Computed values

formula  space group  system  method  remark  result
baddeleyite-type hafnium(IV) oxide  -  La substituting for Hf neighboring Cu in an interstitial position, N↑ − N↓ equivalent to 0 μB at q = 0 and 1 μB at q = -1, higher-lying local minimum at q = 0  r²SCAN  one charge is never the lowest (negative U); such values missed their lab check  Franck–Condon relaxation energy in charge state 0 after a vertical transition from charge state -1 1.20 eV; Huang–Rhys factor on the q = 0 potential energy surface, starting from the q = -1 structure 31; effective phonon energy at charge 0, 0/-1 configuration coordinate 33 meV; effective phonon energy at charge -1, 0/-1 configuration coordinate 28 meV
hydroxylated β-Ga2O3(010), with 5.8 terminal OH and 5.8 bridging OH per nm²  -  reaction O-GaEt2* + O3 → O-GaEt(OOOEt)* (oxidant's insertion; following O-H* + GaEt3 → O-GaEt2* + C2H6; the grafted Ga is bonded to one O and one OH of the surface), 1.37 nm² cell  RPBE//r2SCAN+rVV10  not checked against measurements; an electron probably moves on adsorption; its electronic state is in doubt; the surface has already gained unpaired spins  reactant adsorption energy (negative if bound) -0.34 eV
tetragonal ZrSiO4 (zirconium(IV) silicate)  I41/amd  Zn substituting for Si  DD-RSH-CAM  -  luminescence band width at 300 K for capture of an electron by the defect with charge -1 0.77 eV
wurtzite GaN  P63mc  In on Ga's site next to Mn on Ga's site, charge -1, spin 5/2, about Cs symmetry, nucleus: Mn with 4 N at 2.06 to 2.07 Å, part of the defect and with the most spin  PBEsol on HSE06 geometries  -  Voronoi atomic spin population ρ 4.332 electrons
3C-carborundum  F-43m  B substituting for Si neighboring a Si vacancy, 3C polytype, charge -1, spin 1, about Cs symmetry, nucleus: Si with 4 C at 1.85 to 1.90 Å, 3.72 Å from the atom with the most spin, mean of 4 alike  r2SCAN on HSE06 geometries  the ground state is unsure; may be spin-contaminated; the isotropic part lacks core polarization  isotropic hyperfine interaction with the ²⁹Si nucleus 14.7 MHz; ²⁹Si anisotropic hyperfine parameter b (with A∥ = a + 2b) 0.30 MHz
a-InGaZnO (In:Ga:Zn = 3:2:1)  -  O atom (neighbours Ga at 1.88 Å (which has 5 O), In at 2.08 Å (5 O), In at 2.10 Å (6 O)), defect-free, melt-quenched sample 8, broadened by 1 eV, energy scale aligned to the experimental peak of ZnO  r2SCAN with a full core hole  such values missed their lab check; a learned potential made the glass  O K-edge onset energy (σ = 0.25 Mb) 531.62 eV; centre of gravity of the oxygen K-edge X-ray absorption spectrum over 528–548 eV 538.59 eV; energy position of peak 1 of 4 in the O K-edge X-ray absorption near-edge structure 533.3 eV; position of the 2nd of 4 oxygen K-edge absorption peaks 535.7 eV; position of the 3rd of 4 oxygen K-edge X-ray absorption peaks 538.0 eV; energy position of peak 4 of 4 in the O K-edge X-ray absorption near-edge structure 540.3 eV
the reaction Ru(dmpd)2* → Ru(CH3C(CH2)CHC(CH2)CH2)(dmpd)* + H* on Ru(10-15) precovered with 1.2 dmpd per nm²  -  1.69 nm² cell, dmpd: 2,4-dimethylpentadienyl  harmonic transition-state theory on RPBE//rev-vdW-DF2  may be too fast, as any rise to the separated fragments isn't counted  log10 of the reactive uptake coefficient at 300 °C, excluding site blocking by the layer -16.1
monoclinic (P21/c) HfO2 with Sc on 3.12% of the cation sites and P on 3.12% of the cation sites  -  stress-free, one quasi-random Hf30ScPO64 cell  r2SCAN+rVV10  not checked against measurements  shortest edge length of the pseudo-cubic unit cell 5.105 Å; intermediate pseudocubic lattice parameter 5.150 Å; longest pseudocubic lattice constant 5.323 Å
surface-fluorinated monoclinic HfO2(-111) (F coverage: 18.3 atoms/nm²)  -  reaction Hf* + 4 F* + 2 Ga(NMe2)3(g) → Hf vacancy + HfF2(NMe2)2(g) + 2 GaF(NMe2)2(g) at a top Hf atom (originally bonded to 6 F; already out on the surface, 6.3 Å from its lattice site), with surface reconstruction, 1.31 nm² surface cell  RPBE//r2SCAN+rVV10  r2SCAN+rVV10 missed its lab check on which materials etch; the surface has many rebuilt forms, and lower ones may exist; the surface is metastable, as it has a lower form  overall reaction energy per atom removed 1.51 eV
a-InGaO (In:Ga = 1:5)  -  O atom (neighbours Ga at 1.87 Å (which has 5 O), Ga at 1.95 Å (6 O), Ga at 2.06 Å (6 O), Ga at 2.09 Å (5 O)), defect-free, melt-quenched sample 2, broadened by 1 eV, energy scale aligned to the experimental peak of ZnO  r2SCAN with a full core hole  such values missed their lab check; a learned potential made the glass  O K-edge onset energy (σ = 0.25 Mb) 533.17 eV; centre of gravity of the oxygen K-edge X-ray absorption spectrum over 528–548 eV 539.18 eV; energy position of peak 1 of 2 in the O K-edge X-ray absorption near-edge structure 535.1 eV; position of the 2nd of 2 oxygen K-edge absorption peaks 538.2 eV
a-GaZnO (Ga:Zn = 1:2)  -  O atom (bonded to 2 Ga and 1 Zn; to 2 Ga and 2 Zn without the defect; 2.67 Å from the defect) at interstitial H (charge +1; as a hydroxyl; nearest metals Zn at 2.3 Å, Zn at 2.4 Å, Ga at 2.5 Å, Zn at 2.5 Å and Zn at 2.5 Å)  LAK on r2SCAN geometries  such values missed their lab check; a learned potential made the glass  C_Q(¹⁷O) 4.52 MHz
GaAs (gallium monoarsenide)  -  Sn substituting for Ga neighboring an As vacancy, spin state with total moment 0 μB for defect charge +2 and 1 μB for defect charge +1  HSE06 + one-dimensional multiphonon theory  one charge is never the lowest (negative U); the carrier changes its orbital on the way; such values missed their lab check badly, and real capture can be far faster  hole capture cross section by direct multiphonon emission at 300 K for the defect in charge state +1 5.4e-19 cm²; hole capture cross section by direct multiphonon emission at 150 K for the defect in charge state +1 7e-21 cm²; hole capture cross section by direct multiphonon emission at 450 K for the defect in charge state +1 5.7e-18 cm²; Cp (300 K, direct multiphonon capture, defect charge q = +1 before capture) 8.3e-12 cm³/s; Ea of the hole-capture cross-section σp(T) around 300 K (initial charge state q = +1) 0.16 eV
clean, distorted cubic TaN(100) surface  -  C atom (bonded to 3 H and C) of intact adsorbed Pt(MeCp)Me3, adsorbed at an areal density of 0.65/nm²  RPBE ΔSCF on r2SCAN+rVV10 geometries  its lab check passed, but had no case like this; the thin slab distorts; the surface is metastable, as it has a lower form; partly dissociated, with a bond stretched by over 18%; the slab is probably too thin, so it may be 0.4 eV off; the hole is probably overscreened in this small cell  C 1s core-level binding energy relative to EF (calibrated against one experimental peak) 285.80 eV
cubic ordered AlSb0.75As0.25  P-43m  Ru in an interstitial position, ordered phase of the alloy  HSE06  a lower state may be missing; this method missed its lab check on levels  ZPL position for electron capture by a center of charge +1 0.80 eV; Franck-Condon shift dFC for capture of an electron by a center of charge +1 0.14 eV; average phonon energy ⟨ħω⟩ for electron trapping at a defect of charge +1 25 meV; lower bound on the Huang–Rhys factor S for electron capture in charge state +1 5.5; classical barrier for nonradiative electron capture in the +1 charge state 0.78 eV; vertical emission energy for radiative electron capture by the +1 state 0.66 eV
theta-Al2O3  C2/m  Mg on Al's site, charge +1, spin 1, on the Al site with 6 O at a mean 1.93 Å, about Cs symmetry, nucleus: Al with 4 O at 1.73 to 1.83 Å, 1.83 Å from the atom with the most spin, mean of 2 alike  PBEsol on HSE06 geometries  -  ²⁷Al CQ 8.14 MHz; Voronoi atomic spin population ρ -0.002 electrons
a-InGaZnO (In:Ga:Zn = 3:1:1)  -  In atom (neighbours O at 2.10, 2.16, 2.21, 2.33 and 2.41 Å; H at 1.93 Å; nearest metal Zn at 2.85 Å; 1.93 Å from the defect) at an O vacancy holding one H (charge 0; as H on metal; the missing O was bonded to 2 In and 1 Zn; nearest metals In at 1.9 Å, Zn at 2.0 Å, In at 2.5 Å, Ga at 3.3 Å and In at 3.5 Å)  HSE06 on r2SCAN geometries  a learned potential made the glass; it may ionize in a larger cell; this form is never the stable one in HSE06  s contribution to the local spin moment in the PAW sphere 0.007 electrons; atomic p spin population (PAW sphere) 0.007 electrons; d-projected spin population within the atomic PAW sphere 0.003 electrons
amorphous phase of WO3  -  reaction W-O + H2O → W-OH + H-O of one molecule with one W-O bond, with the unreacted molecule near a typical 1.94 Å bond between the W to be attacked (6 O neighbors) and the leaving O (2 W neighbors, bond angle 121°)  r2SCAN+rVV10  a learned potential made the glass; other bonds change too; its cells are open ones, with large voids  Bader charge on W at the site of attack 3.04 e; QTAIM charge of the leaving O atom -1.03 e; AIM charge on the oxygen atom from the reactant molecule -1.28 e; Bader charge q(H) of the transferred atom 0.66 e
solid Zr2(C8H13O3)2(OiPr)6 (C8H13O3 has SMILES CC([O-])=CC(=O)OC(C)(C)C)  -  molecular crystal, sp. gr. P-1, Z(primitive) = 2  rev-vdW-DF2  this method missed its lab check on differences between like compounds; melting and decomposition are ignored; this method overstates metal-organics' vapor pressures, on average over tenfold; a very soft mode may overstate the entropy and pressure; this functional's sublimation energies depend on the pseudopotentials  log10 VP (Pa, 125 °C) -0.8; log10 VP (Pa, 175 °C) 1.8
SiO2 on Si(001) (model 3)  -  Si dangling bond (backed by three Si, a centre of the Pb family) near the interface, 0.9 Å into the Si from interface 1, total charge 0, reaction: Si-H + HCl → Si-Cl + H2  HSE06 + transition-state theory with a kT/h prefactor  one path at one site in one model; not checked against measurements  order of magnitude, log10(k/s⁻¹), of the forward rate with zero-point vibrational energy correction at 125 °C 1.7; order of magnitude, log10(k/s⁻¹), of the forward rate with zero-point vibrational energy correction at 400 °C 6.5; log10 k_−1 (k_−1 in s⁻¹, reverse step, ZPE-corrected) at 125 °C -8.0; log10 k_−1 (k_−1 in s⁻¹, reverse step, ZPE-corrected) at 400 °C 0.8
Mo(110) (clean surface)  -  ordered monolayer of the sulfonic acid C6H6O3S (R-SO3H → RSO3* + ½ H2, R = phenyl), surface density 4.09 molecules per nm², 2 in each cell  rev-vdW-DF2  not checked against measurements  per-molecule reaction energy ΔEr (from the uncoated surface and gaseous reactant, ΔEr < 0 favorable) -2.86 eV; reaction energy per unit area relative to the uncoated surface and gas-phase molecules (negative = favorable) -11.7 eV/nm²; work function of the unfunctionalized surface 4.85 eV
β-trisilicon tetranitride  -  Hf substituting for Si neighboring P substituting for Si, ground-state configuration in each charge state  HSE06  not checked against measurements  lowest principal value of the force dipole tensor at defect charge q = -3, Fermi level at the top of the valence band (positive when it dilates the crystal) 9.7 eV; middle eigenvalue of the elastic dipole tensor, charge state -3, EF at the valence band maximum (positive for lattice expansion) 24.9 eV; highest principal component of the elastic dipole tensor, P_max (charge state -3, Fermi level at the valence band maximum, positive for expansion of the host) 35.4 eV
neutral hydrolysis of the Si-O bond of Si(C6H5)(OH)2-OSiH3 in water (cluster model of a low-k film or silane monolayer)  -  extra explicit H2O: 3, medium: pure water, mechanism: associative  ωB97M-V/SMD//B3LYP-D4  this method missed its lab check  electronic energy change on forming the reactant complex from the isolated reactants -50.2 kJ mol⁻¹; electronic energy ΔE of the first TS (formation of the silicon-oxygen bond) with the isolated reactants as zero -4.0 kJ mol⁻¹; electronic energy of INT1 (adduct) relative to the isolated reactants -5.5 kJ mol⁻¹; second-step (H transfer) transition-state electronic energy relative to the reactants at infinite separation 34.7 kJ mol⁻¹; ΔEel(separated reactants → adduct IM2) 25.9 kJ mol⁻¹; relative electronic energy of TS3 (Si–O scission with H transfer, separated reactants = 0) 26.7 kJ mol⁻¹
clean anatase TiO2(101)  -  C atom (bonded to H and 2 C; one of 5 alike) of intact adsorbed aniline, adsorbed at an areal density of 0.86/nm²  PBEsol ΔSCF on r2SCAN+rVV10 geometries  not checked against measurements  C 1s BE shift vs. C bound to H and 2 C in aniline vapor, averaged over 5 such atoms 0.05 eV
α-cristobalite SiO2(101) with 4.9 single silanols per nm²  -  reaction O-H* + SiH3Cl → O-SiH3* + HCl (first ligand exchange), 1.63 nm² cell  HSE06-D3(BJ)//r2SCAN+rVV10 with a ωB97M-V cluster correction  not checked against measurements  E_ads before reaction (negative = bound) -0.42 eV; reaction energy with reactants and products at infinite separation -0.13 eV; reaction energy ΔEr before product desorption, referenced to the separated reactants -0.40 eV; energy of desorption of the volatile reaction product 0.27 eV